DFT results

Crystal; Space group; System; Functional; Remark; Result
Zn3BeTe4; P-43m; -; HSE; -; calculated minimum direct band gap 2.81 eV
Ni3Pd4 intermetallic; No. 12; -; r²SCAN; -; net magnetic moment μ 0.6 μB/atom
ruthenium niobium oxide RuNbO4; No. 14; -; r2SCANh; -; "calculated minimum direct band gap 0.77 eV; ρ 6.58 g cm⁻³; decomposition energy ΔEd (compound minus competing phases) 38 meV/atom"
lead molybdenum sulfide PbMo3S6; No. 187; -; r2SCAN+rVV10; -; "ρ 5.81 g cm⁻³; decomposition energy ΔEd (compound minus competing phases) 47 meV/atom; cohesive energy Ec 4.80 eV/atom; DOS(EF) 0.10 per eV per atom"
Pb2NbSe2; R3m; -; r2SCAN+rVV10; -; net magnetic moment μ 0.0 μB/atom
scandium arsenide Sc3As; No. 63; -; r²SCAN; -; "ρ 4.14 g cm⁻³; decomposition energy ΔEd (compound minus competing phases) 69 meV/atom; cohesive energy Ec 4.50 eV/atom; DOS(EF) 0.97 per eV per atom"
KBaBiZrO6; No. 216; -; GGA-PBEsol; -; net magnetic moment μ 0.0 μB/atom
K3TiS3; Cmce; -; r²SCAN; -; atomic volume 29 Å^3/atom
VMo; Pm-3m; (210) surface; GGA-PBEsol; -; work function Φ 4.2 eV
NaAgGaAlO4; No. 7; -; HSE; -; "calculated minimum direct band gap 3.43 eV; bandgap calculated with spin–orbit coupling (SOC) 2.94 eV; ρ 4.63 g cm⁻³; decomposition energy ΔEd (compound minus competing phases) 27 meV/atom"
DyAu2Al2 intermetallic; No. 129; (1 1 2) facet; r²SCAN; on (112), next to Al and Dy; r2SCAN energy of NH3 fragments coadsorbed on neighboring sites -1.86 eV
MgIn2Sb2Te; No. 36; -; r2SCAN+rVV10; -; K0 42 GPa